Simulation summary

At the LAK on r2SCAN geometries level, an O atom (bonded to 3 In and 1 Zn; 2.88 Å from the defect) at an O vacancy (charge 0; the missing O was bonded to 3 In and 1 Ga; nearest metals Ga at 1.5 Å, In at 2.2 Å, In at 2.2 Å, In at 2.8 Å and In at 3.6 Å) in amorphous In-Ga-Zn-O (In:Ga:Zn = 10:1:1) (remark: such values missed their lab check; a learned potential made the glass; the structure isn't a minimum in HSE06; includes a lasting rearrangement of the glass; the sign means little, as η is near 1) shows a quadrupole coupling C_Q of ¹⁷O of -2.74 MHz.
According to r²SCAN, Hf solute atom at a CSL interface of Mo(110) and Ru(0001) (most stable solute site, one solute atom every 1.05 nm², 15:16 match of surface cells, rotated 24.7°, Ru strained 3% and 0.9% in-plane) (remark: an idealized interface, with no sites tried inside the Ru) has a shortest Hf-Ru distance from the solute of 2.62 Å, a shortest Hf-Mo distance from the solute of 2.78 Å, a Bader charge of the Hf solute of 1.35 e and a Voronoi volume of the Hf solute of 16.7 Å³.